At the the study of a defect in DD-RSH-CAM (with r²SCAN+rVV10's lattice and size correction) level, interstitial H (H_i) in trigonal Mg1 O6 Sb2 (P321) shows a ΔE_form(H_i, q = +1, EF = E_VBM) from DD-RSH-CAM with a H2(g) reservoir of -4.09 eV.